First-principles data

With RPBE//r2SCAN+rVV10, we obtain for the reaction ZrCp(NMe2)3 → Zr(NMe2)3* + C5H5* (ZrCp(NMe2)3 = (cyclopentadienyl)tris(dimethylamido)zirconium) on bare TiN(100) (1.16 nm² cell) (remark: r2SCAN+rVV10 missed its lab check on barriers; crowded by its periodic images; from a constrained structure, not a true saddle) a surface reaction barrier starting from the adsorbed state of 0.75 eV. With r2SCAN+rVV10, we obtain for the reaction O-H* + NiCp2 → O-Ni(C5H5)* + CpH (NiCp2 = bis(cyclopentadienyl)nickel) on methylated amorphous SiO2 (a model of SiOCH), with 2.8 Si-CH3 and 1.4 OH per nm² (1.45 nm² cell) (remark: this method missed its lab check on barriers; one patch of a glass that a learned potential made; the slab may have a lower form) a surface reaction barrier starting from the adsorbed state of 0.88 eV and an apparent activation energy relative to the separated reactants of 0.24 eV. Calculations on the reaction Hf(MeCp)2Me(OMe) → Hf(MeCp)2(OMe)* + Me* (Hf(MeCp)2Me(OMe) = methoxo(methyl)bis(methylcyclopentadienyl)hafnium) on non-crystalline HfO₂ with an areal fluorine density of 6.7 atoms nm⁻² (1.19 nm² supercell) with HSE06-D3(BJ)//r2SCAN+rVV10 (remark: r2SCAN+rVV10 missed its lab check on barriers; a lower path may exist; crowded by its periodic images; one patch of a glass that a learned potential made; the slab has a lower form) yield a surface reaction barrier starting from the adsorbed state of 0.96 eV and an apparent activation energy relative to the separated reactants of -1.24 eV. With optB88-vdW//r2SCAN+rVV10, we obtain for the reaction Ru(dmbd)(CO)3 → Ru(dmbd)(CO)2* + CO (Ru(dmbd)(CO)3 = tricarbonyl(2,3-dimethylbutadiene)ruthenium) on β-Si3N4(0001) with 6.0 Si-H and 6.0 NH per nm² (1.50 nm² cell) (remark: r2SCAN+rVV10 missed its lab check on barriers) a surface reaction barrier starting from the adsorbed state of 2.25 eV and an apparent activation energy relative to the separated reactants of 1.49 eV.